First-principles data

We ran GW (G0W0@r2SCAN) on CaB2O(OH)6·2H2O (P-1) and found that its computed lowest direct bandgap is 9.06 eV, its QP weight at the VBM is 0.82 and its quasiparticle renormalization factor Z at the CBM is 0.88.
We ran r2SCAN+U on cubic K4TlNp3O12 (Im-3m) and found that its dNN(Np–O) is 1.93 Å, its dNN(Tl–O) is 2.37 Å and its dNN(K–O) is 3.04 Å.
We ran r2SCAN meta-GGA on tetragonal VRu5Ga4 (P4/mmm) and found that its C11 is 371 GPa, its C12 is 177 GPa, its C13 is 170 GPa, its C33 is 361 GPa, its C44 is 117 GPa and its C66 is 129 GPa.
We ran r2SCAN meta-GGA on triclinic PdPt4Zn (P-1) and found that its ΔEf is -0.2 eV/atom.